With r2SCAN, we obtain for a Zn atom (bonded to 5 O; 2.62 Å from the defect) at interstitial H (charge +1; as a hydroxyl; nearest metals Zn at 2.5 Å, In at 2.6 Å, Zn at 2.6 Å, Zn at 2.6 Å and In at 3.0 Å) in In-Zn-O in the amorphous phase (In:Zn at. ratio 1:2) (remark: not checked against measurements; a learned potential made the glass; includes a lasting rearrangement of the glass; without the cell's charged background, about 0.2 eV higher per unit of positive charge; with the core hole its sign may differ) an initial-state Zn 1s core-level shift (CLS) from the mean Zn binding energy in the defect-free film of -0.27 eV and an initial-state contribution to the Zn 1s binding energy shift, referenced to the same atom with no defect present of 0.04 eV. Calculations on a Zn atom (bonded to 4 O; 2.29 Å from the defect) at an O vacancy with one H 3.3 Å away (charge -1; as H on metal; the missing O was bonded to 3 In and 1 Zn; the metals nearest to the vacant site are In at 1.7 Å, In at 2.1 Å, In at 2.5 Å, In at 2.7 Å and Zn at 3.7 Å) in In-Ga-Zn oxide (amorphous, 3:1:2 metal atomic ratio) with r2SCAN (remark: not checked against measurements; a learned potential made the glass; it may ionize in a larger cell; metals trap two of the electrons, and in HSE06 such forms are almost never as stable as charge +1; without the cell's charged background, about 0.2 eV higher per unit of positive charge; with the core hole its sign may differ) yield an initial-state Zn 1s core-level shift (CLS) from the mean Zn binding energy in the defect-free film of -0.22 eV and an initial-state contribution to the Zn 1s binding energy shift, referenced to the same atom with no defect present of -0.25 eV. Calculations on a Zn atom (bonded to 4 O; 3.15 Å from the defect) at an O vacancy (charge +2; the missing O was bonded to 4 In; nearest metals In at 2.3 Å, In at 2.5 Å, In at 2.7 Å, In at 2.8 Å and Zn at 3.1 Å) in In-Zn-O in the amorphous phase (In:Zn at. ratio 1:1) with r2SCAN (remark: not checked against measurements; a learned potential made the glass; includes a lasting rearrangement of the glass; without the cell's charged background, about 0.2 eV higher per unit of positive charge; with the core hole its sign may differ) yield an initial-state Zn 1s core-level shift (CLS) from the mean Zn binding energy in the defect-free film of 0.50 eV and an initial-state contribution to the Zn 1s binding energy shift, referenced to the same atom with no defect present of 0.21 eV. With r2SCAN, we obtain for a Zn atom (bonded to 5 O; 3.40 Å from the defect) at an O vacancy holding one H (charge -1; as H on metal; the missing O was bonded to 1 Ga and 2 Zn; nearest metals Ga at 1.6 Å, Zn at 1.7 Å, Zn at 2.3 Å, Zn at 3.1 Å and Zn at 3.2 Å) in In-Ga-Zn oxide (amorphous, 1:1:4 metal atomic ratio) (remark: not checked against measurements; a learned potential made the glass; metals trap two of the electrons, and in HSE06 such forms are almost never as stable as charge +1; without the cell's charged background, about 0.2 eV higher per unit of positive charge; with the core hole its sign may differ) an initial-state Zn 1s core-level shift (CLS) from the mean Zn binding energy in the defect-free film of 0.12 eV and an initial-state contribution to the Zn 1s binding energy shift, referenced to the same atom with no defect present of 0.00 eV.